PET-OMat-S (machine-learned potential) run on ordered CoAl0.5In0.5O4 (P-1, No. 2) (remark: without LO-TO splitting) finished: ω_max(Γ) = 666 cm-1
Stillinger-Weber (force field) run on HgZn3SSe3 (Cm) (remark: without LO-TO splitting) finished: ω_max(Γ) = 429 cm-1
PET-OMAD-S+D3(BJ) (machine-learned potential) run on CaNaAuGeS4 (C2, No. 5) (remark: without LO-TO splitting) finished: ω_max(Γ) = 414 cm-1
PET-OMAD-S (machine-learned potential) run on gamma-brass Cu9In4, 2.5 GPa (remark: without LO-TO splitting) finished: ω_max(Γ) = 238 cm-1
MACE-MPA-0 (machine-learned potential) run on Sc6TaO12 (R-3, No. 148) (remark: without LO-TO splitting) finished: ω_max(Γ) = 736 cm-1
DFT-PBEsol run on MgIn2 (I4/mmm, No. 139), uniaxially strained by +4.5% along [110] (remark: without LO-TO splitting) finished: ω_max(Γ) = 183 cm-1
DFT-PBEsol run on Ca2Ni3CuGaSi (P3m1) (remark: without LO-TO splitting) finished: ω_max(Γ) = 354 cm-1
DFT-HSE06 run on Na2NiH4 (I4/mmm) (remark: without LO-TO splitting) finished: ω_max(Γ) = 1506 cm-1
PET-OMat-S (machine-learned potential) run on SnCd4S3Se2 (C2/m) (remark: without LO-TO splitting) finished: ω_max(Γ) = 214 cm-1
PET-OMAD-S (machine-learned potential) run on HfNbCPb (P-3m1, No. 164) (remark: without LO-TO splitting) finished: ω_max(Γ) = 614 cm-1
MACE-MPA-0 (machine-learned potential) run on Fe4CuAl5 (P4/mmm, No. 123) (remark: without LO-TO splitting) finished: ω_max(Γ) = 305 cm-1
SevenNet-0 (machine-learned potential) run on Mn2CoCd (F-43m, No. 216) (remark: not the ground state; without LO-TO splitting) finished: ω_max(Γ) = 202 cm-1
PET-OMat-S (machine-learned potential) run on Hf3FeNi2 (P4/mmm) (remark: without LO-TO splitting) finished: ω_max(Γ) = 188 cm-1
DFT-PBEsol run on SrMgZn2In2 (P-3m1, No. 164) (remark: without LO-TO splitting) finished: ω_max(Γ) = 182 cm-1
DFT-PBEsol run on Ta3W3Cr2 (Immm, No. 71) (remark: without LO-TO splitting) finished: ω_max(Γ) = 308 cm-1
BEEF-vdW run on RuCo (Pmma, No. 51) (remark: doubtful; without LO-TO splitting) finished: ω_max(Γ) = 262 cm-1
DFT-PBEsol run on Cd5Cu (P4/mmm, No. 123) (remark: without LO-TO splitting) finished: ω_max(Γ) = 155 cm-1
DFT-PBEsol run on FrLi3S2 (P-3m1) (remark: without LO-TO splitting) finished: ω_max(Γ) = 666 cm-1
PET-OMAD-S (machine-learned potential) run on MoGa2 (P6222, No. 180) (remark: without LO-TO splitting) finished: ω_max(Γ) = 306 cm-1
SevenNet-0 (machine-learned potential) run on La2ZnSi (P4/mmm, No. 123) (remark: without LO-TO splitting) finished: ω_max(Γ) = 163 cm-1
DFT-PBEsol run on NbCo2Al3 (P4/mmm, No. 123) (remark: without LO-TO splitting) finished: ω_max(Γ) = 395 cm-1
DFT-PBEsol run on TiCo4Pt (F-43m, No. 216) (remark: without LO-TO splitting) finished: ω_max(Γ) = 380 cm-1
rVV10 run on Kr (P63/mmc, No. 194), uniaxially strained by -1% along [1-100] (remark: without LO-TO splitting) finished: ω_max(Γ) = 66 cm-1
PET-OMat-S (machine-learned potential) run on Nb2W4C3N3 (P3m1, No. 156) (remark: without LO-TO splitting) finished: ω_max(Γ) = 715 cm-1
DFT-r2SCAN run on PuRu (Pm-3m), +2.4% uniaxial strain along [110], other dimensions held (remark: doubtful; without LO-TO splitting) finished: ω_max(Γ) = 126 cm-1
SevenNet-0 (machine-learned potential) run on SrBi2PbO6 (R3, No. 146) (remark: without LO-TO splitting) finished: ω_max(Γ) = 467 cm-1
HISS+SOC run on CsRbPtC2 (P3m1) (remark: without LO-TO splitting) finished: ω_max(Γ) = 1952 cm-1
DFT (LDA) run on Mn3CdGe2 (P6/mmm) (remark: without LO-TO splitting) finished: ω_max(Γ) = 341 cm-1
PET-MAD-S 1.6 (machine-learned potential) run on Na2SiS3 (Cmc21, No. 36) (remark: without LO-TO splitting) finished: ω_max(Γ) = 575 cm-1
PET-OMat-S (machine-learned potential) run on SrCuAs (I41md, No. 109) (remark: without LO-TO splitting) finished: ω_max(Γ) = 192 cm-1
MACE-MPA-0 (machine-learned potential) run on ordered Mg0.4Hg0.6S0.4Te0.6 (R3m, No. 160) (remark: without LO-TO splitting) finished: ω_max(Γ) = 264 cm-1
SevenNet-0 (machine-learned potential) run on Pd2Ir3Ni2 (R3m, No. 160) (remark: without LO-TO splitting) finished: ω_max(Γ) = 226 cm-1